- Cs4Zr3Se14 [No. 15]: r2SCAN+rVV10 change of the mean refractive index with pressure 85.21 10⁻³ per GPa, largest stress-optic coefficient 58.6 per TPa, largest acousto-optic figure of merit for longitudinal sound 329.96 10⁻¹⁵ s³/kg, largest Brillouin figure n⁷p²/ρv 2219.3 10⁻⁹ m² s/kg
- Cs4HgP2 [No. 166]: r2SCAN+rVV10 change of the mean refractive index with pressure 37.99 10⁻³ per GPa, largest stress-optic coefficient 38.8 per TPa, largest acousto-optic figure of merit for longitudinal sound 38.17 10⁻¹⁵ s³/kg, largest Brillouin figure n⁷p²/ρv 713.3 10⁻⁹ m² s/kg